DD-r2SCAN gives hydrogen in an interstitial position complexed with a carbon-for-silicon substitution in β-Si$_{3}$N$_{4}$ (net spin 1 μB at charge 0 and 0 μB at charge -1, in a metastable form at charge 0) (remark: it has rearranged away from the named sites; one charge is never the lowest (negative U); such values missed their lab check) an E$_{em}$ for electron capture at q = 0 (vertical, if radiative) of 3.55 eV, a vertical absorption energy for exciting an electron from the defect at charge -1 to the conduction band of 5.51 eV, a vertical emission energy for radiative capture of a hole by the defect in charge state -1 of 1.44 eV and a vertical excitation energy from the VBM to the defect level, initial charge state 0 of 3.40 eV. r2SCAN ΔSCF gives a Ga atom (neighbours O at 1.90, 1.92, 1.94 and 1.97 Å; H at 1.68 Å; nearest metal Ga at 3.11 Å; 1.68 Å from the defect) at an O vacancy holding two H (charge 0; as two H on metals; the missing O was bonded to 1 In and 2 Ga; nearest metals Ga at 1.8 Å, In at 2.1 Å, Ga at 2.9 Å, Ga at 3.0 Å and Ga at 3.3 Å) in a-InGaO (In:Ga = 1:1) (remark: not checked against measurements; a learned potential made the glass; includes a lasting rearrangement of the glass) an E$_{B}$(Ga 2p) − ⟨E$_{B}$(Ga 2p, defect-free film)⟩ of -0.43 eV. a collision-limit estimate on CCSD(T)//PBE0-D3(BJ) with Lindemann falloff predicts that the gas-phase reaction AlFI2 → AlFI + I (remark: not checked against measurements) has a log10(k$_{max}$ / s⁻¹) at 300 °C in 100 Pa N$_{2}$, with k$_{max}$ an upper bound on the rate constant of -16.9. PBE0-D3(BJ) on r2SCAN+rVV10 geometries predicts that one He atom in a-HfAl$_{2}$O$_{5}$ (remark: not checked against measurements; a learned potential made the glass) has an E(host + gas) − E(host) − E(free gas) at the most stable site (median of 5 cells) of 0.27 eV.